Simulation summary

amorphous (In2O3)0.624(SiO2)0.205(Ga2O3)0.085(HfO2)0.085 / r2SCAN+rVV10 (remark: a learned potential made the glass) / density: 6.318 g/cm3 / Young's modulus of elasticity: 103 GPa / average cation coordination: 5.34 / mean bond distance: 2.086 Å / formation energy per atom (E_form): -2.08 eV per atom
amorphous Co55Ta16B29 (at.%) / r2SCAN (remark: a learned potential made the glass) / density: 10.45 g/cm3 / mean coordination number (MCN): 11.8 / mean bond distance: 2.432 Å / formation energy per atom (E_form): -0.112 eV per atom